Simulation summary

- IrPTe [Pbca]: HSE theoretical minimum direct band gap 1.748 eV
- Y2Co2Ga (100) surface [Cmmm, no. 65], 3.7 Å film: GGA-PBEsol vacuum work function 3.2 eV
- TiSn2S6 [R-3, no. 148], two-dimensional crystal, 2 layers: DFT-LDA (remark: doubtful: the cells may differ in a second way, such as a distortion that only some of them made, so their differences needn't come from the stated change) electron affinity (EA) 6.4 eV
- CaNb2Ir2 [I4/mmm], neutral Ca-on-Ir antisite, 25-atom cell, from the pure elements: mBEEF (remark: doubtful: it includes the strain energy of another functional's geometry) formation enthalpy 5.7 eV
- Pb2HfRuO6 (100) surface [I4/m, no. 87], 8.5 Å film: GGA-PBEsol DOS near EF (about ±0.2 eV) 0.271 states/eV per atom, DOS spin polarization near EF -54.46 %, largest single-site spin moment (m_max) 1.073 μ_B
- Ir2PdNi [R-3m], (11-20) surface, 6.7 Å film: MACE-MPA-0 (machine-learned potential) surface energy γ 2.3 J/m2
- LaSc2Ga4 (100) surface [Immm, no. 71], 8.1 Å film: HSE03 vacuum work function 3.7 eV
- YFeF6, sheet: PBEsol+DMFT max. long-lived d moment (PM state) 4.808 μ_B, largest unscreened (instantaneous) d-shell local moment 4.825 μ_B
- AgIn2SbTe2 [I-4m2]: HSE theoretical VBM–CBM gap 0.5 eV
- SrCa3Au2P2 [Cm]: GGA-PBEsol (remark: doubtful: it relaxed to a cell whose proportions differ from the given one's by over 8%) formation energy -0.8 eV atom⁻¹
- Ag2Al3 [P-3m1, no. 164]: r2SCAN+SOC theoretical VBM–CBM gap 0.0 eV
- ScVAu4 [P4/mmm], neutral Sc vacancy, 24-atom cell: r²SCAN average outward breathing displacement of the defect's nearest neighbours -0.063 angstrom, maximum host-atom displacement 0.088 angstrom
- pyrite-type RuO2: HSEsol DOS near EF (about ±0.4 eV) 0.271 states/eV per atom
- Pt6Ge3Si (010) surface [Amm2, no. 38], 3.5 Å film: HSE03 theoretical VBM–CBM gap 0.4 eV
- BaIrRhB2 (100) surface [I-4m2, no. 119], 3.9 Å film: HSE12s vacuum work function 4.3 eV
- MoNi2, thin (001)-oriented layer, about 8 Å thick ({0001} on the underlying hexagonal axes), with Pd for the outermost Ni: GGA-PBEsol average nearest-neighbor distance 2.520 angstrom, vertical distance between the top and bottom atoms 6.632 angstrom, distance from a substituted site to the nearest host atom in the film 2.553 angstrom
- LaCoSb2 (100) surface [P4/nmm, no. 129], 4.3 Å film: WC (remark: doubtful: it includes the strain energy of another functional's geometry) surface energy γ 0.9 J/m2
- HfSn2S6 [P-31m, no. 162], two-dimensional crystal, 3 layers: SCAN E_vac − E_VBM 7.1 eV
- ZnSiO3 [Pnma, no. 62]: r²SCAN theoretical VBM–CBM gap 4.7 eV
- ZnO [F-43m], Fe substituting for Zn, 1 in 16: r²SCAN (remark: doubtful: the run may have ended in a false, metastable or unconverged electronic or spin state) avg. dopant–NN distance (4 neighbors) 1.948 angstrom
- HfZr3S8 [P2/m], sheet, 1 layer: rVV10 E_vac − E_VBM 6.6 eV
- LaScZn4 [F-43m], neutral Zn-on-Sc antisite, 24-atom cell, from the pure elements: DFT-LDA (remark: doubtful: it includes the strain energy of another functional's geometry) formation enthalpy 0.8 eV
- W2MoCo3 (110) surface [Pmm2, no. 25], 6.4 Å film: r²SCAN surface energy γ 2.7 J/m2
- CaIr2Sn2 [P4/nmm, no. 129], neutral Ir monovacancy (VIr) (4-fold site), 30-atom cell, from the pure elements: GGA-PBEsol formation enthalpy 0.5 eV